Computed values

* amorphous phase of Zr2Al2O7, reaction Zr-O + H2 → Zr-H + H-O of one molecule with one Zr-O bond, at one representative 2.16 Å Zr–O bond, attacked Zr coordinated by 6 O, leaving O by 1 Al and 2 Zr at 117° and 125° to that bond: r²SCAN+rVV10 (remark: not checked against measurements; a learned potential made the glass; the search is unsure in glasses with a metal) insertion energy of the intact molecule from the gas phase to a site beside the bond in the empty glass 0.85 eV
* amorphous SiC:H dielectric whose H atomic fraction is 42% (represented by Si40C44H60), reaction Si-H + CH3OH → Si-OCH3 + H2 of one molecule with one Si-H bond, 1.48 Å bond taken as typical, attacked Si (1 H, 1 C, 2 Si), leaving H (1 Si): PBE0-D3(BJ) on r²SCAN+rVV10 geometries (remark: not checked against measurements; the glass is a bond-switching model) insertion energy of the intact molecule from the gas phase to a site beside the bond in the empty glass 0.06 eV
* amorphous phase of As2Se3, reaction As-As + HCl → As-Cl + H-As of one molecule with one As-As bond, representative site, As–As bond 2.5 Å, attacked As bound to 2 Se and 1 As, leaving As bound to 2 Se and 1 As at 89° and 101° to the bond: rev-vdW-DF2 on r²SCAN+rVV10 geometries (remark: not checked against measurements; a learned potential made the glass) insertion energy of the intact molecule from the gas phase to a site beside the bond in the empty glass 0.15 eV
* Si28B6P4O75 glass (a borophosphosilicate with Si, B and P in the atomic proportions 14:3:2), reaction P-O + CH3OH → P-OCH3 + H-O of one molecule with one P-O bond, at one 1.58 Å bond between the attacked P (bonded to 4 O) and the leaving O (bonded to 1 P and 1 Si, bond angle 137°), selected for its low transition state: rev-vdW-DF2 on r²SCAN+rVV10 geometries (remark: not checked against measurements; the glass is a bond-switching model) insertion energy of the intact molecule from the gas phase to a site beside the bond in the empty glass -0.55 eV
* amorphous phase of GeSe2, reaction Se-Se + H2S → Se-SH + H-Se of one molecule with one Se-Se bond, one 2.34 Å site chosen for a low transition-state energy, attacked Se having 1 Se and 1 Ge nearest neighbours, leaving Se having 1 Se and 1 Ge, at an angle of 102° to the bond: r²SCAN+rVV10 (remark: not checked against measurements; a learned potential made the glass) insertion energy of the intact molecule from the gas phase to a site beside the bond in the empty glass -0.23 eV
* amorphous phase of GeSe, reaction Ge-Se + CH3OH → Ge-OCH3 + H-Se of one molecule with one Ge-Se bond, at one Ge–Se bond taken as typical, 2.4 Å long and at 96° to the leaving atom's other bond, attacked Ge coordinated to 2 Se and 2 Ge, leaving Se to 2 Ge: r²SCAN on r²SCAN+rVV10 geometries (remark: not checked against measurements; a learned potential made the glass) insertion energy of the intact molecule from the gas phase to a site beside the bond in the empty glass -0.34 eV
* amorphous phase of Na2Si2O5, reaction Si-O + HF → Si-F + H-O of one molecule with one Si-O bond, single typical site: bond length 1.61 Å, Si under attack with 4 O neighbors, departing O with 2 Si neighbors and a bond angle of 162°: r²SCAN+rVV10 (remark: not checked against measurements; a learned potential made the glass; other bonds change too; the search is unsure in glasses with a metal) insertion energy of the intact molecule from the gas phase to a site beside the bond in the empty glass -0.19 eV
* amorphous SiO_x network with stoichiometry x = 1.75 (represented by Si40O70), reaction Si-Si + HCl → Si-Cl + H-Si of one molecule with one Si-Si bond, scission of a representative 2.29 Å Si–Si bond, attacked end attached to 3 O and 1 Si, leaving end to 3 O and 1 Si at 108°, 109° and 111° relative to the scissile bond: rev-vdW-DF2 on r²SCAN+rVV10 geometries (remark: not checked against measurements; the glass is a bond-switching model) insertion energy of the intact molecule from the gas phase to a site beside the bond in the empty glass -0.41 eV
* amorphous phase of TiSi2O6, reaction Si-O + NH3 → Si-NH2 + H-O of one molecule with one Si-O bond, one representative site: d(Si–O) = 1.6 Å, attacked Si neighbors 4 O, leaving O neighbors 1 Si + 2 Ti, ∠Si–O–X = 100°, 151° from this bond: rev-vdW-DF2 on r²SCAN+rVV10 geometries (remark: not checked against measurements; a learned potential made the glass; other bonds change too; the search is unsure in glasses with a metal; includes a lasting rearrangement of the glass) insertion energy of the intact molecule from the gas phase to a site beside the bond in the empty glass -0.23 eV
* amorphous SiO_x network with stoichiometry x = 1.5 (represented by Si44O66), reaction Si-O + HCl → Si-Cl + H-O of one molecule with one Si-O bond, for one 1.63 Å Si–O bond selected for low product energy, attacked Si coordinated by 4 O, leaving O by 2 Si, Si–O–Si angle 153°: PBE0-D3(BJ) on r²SCAN+rVV10 geometries (remark: not checked against measurements; the glass is a bond-switching model) insertion energy of the intact molecule from the gas phase to a site beside the bond in the empty glass -0.07 eV
* amorphous phase of GeO2, reaction Ge-O + CH3OH → Ge-OCH3 + H-O of one molecule with one Ge-O bond, single typical site: bond length 1.74 Å, Ge under attack with 4 O neighbors, departing O with 2 Ge neighbors and a bond angle of 126°: PBE0-D3(BJ) on r²SCAN+rVV10 geometries (remark: not checked against measurements; a learned potential made the glass; other bonds change too) insertion energy of the intact molecule from the gas phase to a site beside the bond in the empty glass -0.42 eV
* amorphous SiOCN with 11% H (modelled as Si40O40N18C10H14), reaction Si-O + HBr → Si-Br + H-O of one molecule with one Si-O bond, at one 1.63 Å bond picked for a low transition state, with the attacked Si bonded to 4 O, and the leaving O to 2 Si at an angle of 144° to the bond: r²SCAN+rVV10 (remark: not checked against measurements; the glass is a bond-switching model) insertion energy of the intact molecule from the gas phase to a site beside the bond in the empty glass -0.60 eV
* densified SiO2 glass, reaction Si-O + H2 → Si-H + H-O of one molecule with one Si-O bond, breaking one 1.65 Å bond, chosen for its low saddle-point energy, between an attacked Si with 4 O ligands and a leaving O linking 2 Si at an angle of 123°: PBE0-D3(BJ) on r²SCAN+rVV10 geometries (remark: not checked against measurements; the glass is a bond-switching model) insertion energy of the intact molecule from the gas phase to a site beside the bond in the empty glass 0.04 eV
* amorphous ZnSnO3, reaction Sn-O + NH3 → Sn-NH2 + H-O of one molecule with one Sn-O bond, at one 2.03 Å bond picked as typical, with the attacked Sn bonded to 6 O, and the leaving O to 1 Zn and 2 Sn at angles of 106° and 128° to the bond: PBE0-D3(BJ) on r²SCAN+rVV10 geometries (remark: not checked against measurements; a learned potential made the glass; other bonds change too; the search is unsure in glasses with a metal; the energy may include a settling of the glass) insertion energy of the intact molecule from the gas phase to a site beside the bond in the empty glass 1.32 eV
* amorphous phase of WO3, reaction W-O + H2S → W-SH + H-O of one molecule with one W-O bond, single typical site: bond length 1.93 Å, W under attack with 6 O neighbors, departing O with 2 W neighbors and a bond angle of 109°: PBE0-D3(BJ) on r²SCAN+rVV10 geometries (remark: not checked against measurements; a learned potential made the glass; its cells are open ones, with large voids; the search is unsure in glasses with a metal) insertion energy of the intact molecule from the gas phase to a site beside the bond in the empty glass -0.55 eV
* hydrogenated amorphous carbon (a-C:H) with 36% H (modelled as C96H54), reaction C=C + HBr → C(Br)-CH of one molecule with one C=C bond, at one 1.37 Å bond picked for a low product, with the attacked C bonded to 1 H and 2 C, and the double bond's other C to 3 C at angles of 108° and 127° to the bond: r²SCAN+rVV10 (remark: not checked against measurements; the glass is a bond-switching model; other bonds change too; the molecule is no longer intact at the start) insertion energy of the intact molecule from the gas phase to a site beside the bond in the empty glass -1.55 eV
* amorphous SiO2 (OH/Si = 1/6, modeled as Si36O75H6), reaction Si-O + CH3OH → Si-OCH3 + H-O of one molecule with one Si-O bond, single typical site: bond length 1.64 Å, Si under attack with 4 O neighbors, departing O with 2 Si neighbors and a bond angle of 132°: r²SCAN on r²SCAN+rVV10 geometries (remark: not checked against measurements; the glass is a bond-switching model; includes a lasting rearrangement of the glass) insertion energy of the intact molecule from the gas phase to a site beside the bond in the empty glass -0.12 eV
* amorphous phase of La2Si2O7, reaction Si-O + HBr → Si-Br + H-O of one molecule with one Si-O bond, breaking one 1.66 Å bond, chosen for its low saddle-point energy, between an attacked Si with 4 O ligands and a leaving O linking 2 Si at an angle of 123°: rev-vdW-DF2 on r²SCAN+rVV10 geometries (remark: not checked against measurements; a learned potential made the glass; other bonds change too; the search is unsure in glasses with a metal; the molecule is no longer intact at the start) insertion energy of the intact molecule from the gas phase to a site beside the bond in the empty glass 0.91 eV
* borosilicate glass (BSG) with 4 B atoms per 15 Si atoms (Si30B8O72 cell), reaction Si-O + HCl → Si-Cl + H-O of one molecule with one Si-O bond, breaking one 1.62 Å bond, chosen for its low saddle-point energy, between an attacked Si with 4 O ligands and a leaving O linking 2 Si at an angle of 127°: PBE0-D3(BJ) on r²SCAN+rVV10 geometries (remark: not checked against measurements; the glass is a bond-switching model) insertion energy of the intact molecule from the gas phase to a site beside the bond in the empty glass -0.43 eV
* amorphous MgSiO3, reaction Mg-O + NH3 → Mg-NH2 + H-O of one molecule with one Mg-O bond, at one 2.19 Å bond picked as typical, with the attacked Mg bonded to 6 O, and the leaving O to 1 Si and 3 Mg at angles of 90°, 90° and 99° to the bond: r²SCAN on r²SCAN+rVV10 geometries (remark: not checked against measurements; a learned potential made the glass; other bonds change too; the search is unsure in glasses with a metal) insertion energy of the intact molecule from the gas phase to a site beside the bond in the empty glass -0.70 eV
* amorphous GeS2, reaction Ge-S + H2 → Ge-H + H-S of one molecule with one Ge-S bond, at one 2.26 Å bond picked as typical, with the attacked Ge bonded to 4 S, and the leaving S to 2 Ge at an angle of 82° to the bond: rev-vdW-DF2 on r²SCAN+rVV10 geometries (remark: not checked against measurements; a learned potential made the glass) insertion energy of the intact molecule from the gas phase to a site beside the bond in the empty glass 0.23 eV
* amorphous SiBCN containing 8 atomic percent hydrogen (modeled as Si28B24N54C8H10), reaction B-C + CH3OH → B-OCH3 + H-C of one molecule with one B-C bond, one bond picked for low TS energy, r = 1.65 Å, attacked B coordination: 2 N + 1 C, leaving C coordination: 3 B + 1 Si (103°, 113°, 117° to the bond): r²SCAN+rVV10 (remark: not checked against measurements; the glass is a bond-switching model; this glass's gap and easiest reactions may be those of defects) insertion energy of the intact molecule from the gas phase to a site beside the bond in the empty glass -0.74 eV
* amorphous phase of LaAlO3, reaction Al-O + H2O → Al-OH + H-O of one molecule with one Al-O bond, for one 1.73 Å bond taken as typical, with O (coordinated to 2 Al and 2 La, at 84°, 118° and 131° to the bond) displaced from the attacked Al (4-fold coordinated by O): rev-vdW-DF2 on r²SCAN+rVV10 geometries (remark: not checked against measurements; a learned potential made the glass; other bonds change too; the search is unsure in glasses with a metal) insertion energy of the intact molecule from the gas phase to a site beside the bond in the empty glass -0.22 eV
* amorphous Si46N32C26H28 (SiCN:H, [H] = 21 at.%), reaction Si-H + H2 → Si-H + H2 of one molecule with one Si-H bond, one low-product-energy Si–H bond of 1.46 Å, attacked Si with 1 H, 2 N and 1 C neighbours, leaving H with 1 Si neighbours: rev-vdW-DF2 on r²SCAN+rVV10 geometries (remark: not checked against measurements; the glass is a bond-switching model; this glass's gap and easiest reactions may be those of defects) insertion energy of the intact molecule from the gas phase to a site beside the bond in the empty glass -0.18 eV